Calculated properties

At the HISS level, Mg15Y (P-6m2) shows a density of states within about 0.4 eV of the Fermi level of 0.385 states/eV per atom.